Simulation summary

| Formula | Space group | Method | Result |
|---|---|---|---|
| intermetallic ScMgCu4Zn2 | P4/mmm | r2SCAN | permittivity at 633 nm (ε1) -10; permittivity at 633 nm (ε2) 11 |
| K2HgO2 (potassium mercury oxide) | I4/mmm | r2SCAN shifted to the HSE06 gap | refractive index at long wavelengths 1.81; electronic permittivity 3.26; refractive index at 589 nm 1.86; birefringence at long wavelengths 0.355; birefringence at 589 nm 0.407; Abbe number 22 |